Calculated properties

[GGA-PBEsol] Sr2Sc2Bi2S in I4/mmm, (100) surface, 9.7 Å film: D(E) averaged from about 0.2 eV below to about 0.2 eV above E_F = 1.081 states/eV per atom
[TM] HfZr2TiSi8 in Amm2, W substituting for Zr, 1 in 8 (remark: doubtful: it includes the strain energy of another functional's geometry): substitution energy = 2.56 eV
[GGA-PBEsol] ordered Zr0.125Ti0.875N in Cmmm, sulfur dopant on a nitrogen site (site 1 of 3), 1 in 16: D(E) averaged from about 0.4 eV below to about 0.4 eV above E_F = 0.411 states/eV per atom
[DFT-LDA] GaAl2C in P6_3/mmc: calculated band-gap energy = 0.00 eV
[r²SCAN] Ba2BiTaO6 in R-3, Pd substituting for Bi, 1 in 4: a-axis length = 6.015 Å, lattice parameter c = 14.63 Å, average distance from the impurity site to the 6 nearest atoms = 2.252 Å, change in average atomic volume = -3.133 %
[GGA-PBEsol] ordered Si0.5Ge0.25Sn0.25 in Ama2, (100) surface plane, 6.0 Å film, hydrogen-capped: ionization energy = 4.76 eV
[GGA-PBEsol] NbMo4Pt2Cu in P-4m2, neutral missing niobium atom, 32-atom cell: D(E) averaged from about 0.4 eV below to about 0.4 eV above E_F = 0.884 states/eV per atom
[MS-B86bl] SiS in Cmc2_1, two-dimensional structure, 2 layers: ionization energy = 4.97 eV
[WC] W9Mo2Si16 in C2, middle pair (remark: doubtful: it includes the strain energy of another functional's geometry): pair binding energy (negative = bound) = -1.233 eV
[HSE12s] ZrV3C4 in R-3m, (11-20) surface plane, 4.5 Å film: WF = 4.08 eV
[HSE] Sc2WBiO8 in Cmmm, neutral bismuth on the scandium site, 24-atom cell: D(E) averaged from about 0.4 eV below to about 0.4 eV above E_F = 0.005 states/eV per atom
[r²SCAN] ScPt2Zn3 in P6/mmm, titanium dopant on a scandium site, 1 in 6 (remark: doubtful): M_tot per cell = 0.719 μ_B
[HSE] TaTiNb22 in C2/m: D(E) averaged from about 0.4 eV below to about 0.4 eV above E_F = 1.197 states/eV per atom
[r²SCAN] LuPb2 in I4/mmm, (100) surface plane, 5.8 Å film: E_surf = 0.75 J m⁻²
[GGA-PBEsol] LaPdCd in P-62m, (10-10) surface plane, 6.6 Å film: WF = 2.95 eV
[MS-PBEl] BaSrCdAs2 in Cmc2_1, (110) surface plane, 8.7 Å film: ionization energy = 2.77 eV
[r²SCAN] YPd2Sb in P6_3/mmc: E_form = -0.95 eV/atom
[HSE] chalcopyrite ZnSiAs2, tungsten dopant on a zinc site, 1 in 10: calculated max. energy gap near E_F = 1.139 eV, calculated energy gap between occupied and unoccupied states = 1.139 eV [experiment: undoped ZnSiAs2 (chalcopyrite, I-42d): band gap 1.74 eV (298 K, pseudodirect)]
[PBEsol+D3] K4Zn2PbSn in Amm2 (remark: doubtful: it includes the strain energy of another functional's geometry): E_form = -0.13 eV/atom
[HSE] Ti4IrAu in P4/mmm (remark: doubtful: it includes the strain energy of another functional's geometry): E_form = -0.61 eV/atom
[optB88-vdW] Ti2As in Pnma, (001) surface, 16.3 Å film: D(E) averaged from about 0.2 eV below to about 0.2 eV above E_F = 0.962 states/eV per atom
[DFT-LDA] Zr3Se in I-4, (100) surface plane, 11.0 Å film: calculated band-gap energy = 0.00 eV
[HSE] Ga5AlSb6 in Pmm2, indium dopant on a gallium site (site 2 of 3), 1 in 10: calculated max. energy gap near E_F = 0.859 eV, calculated energy gap between occupied and unoccupied states = 0.859 eV
[r²SCAN] MgAl2O4 in I4_1/amd, platinum dopant on an aluminum site, 1 in 8: M_tot per cell = 0.999 μ_B, largest on-site spin moment = 0.600 μ_B